First-principles data

Within DFT (PBEsol), KNiGaF₆ [P312] (120° magnetic spiral) is found to have a magnetic moment of 0.00 μ_B/atom.